DFT results

We ran r2SCAN on the (010) face of orthorhombic Cu$_{6}$Zn$_{6}$Al (space group #42) and found that its surface energy is 1.4 J/m².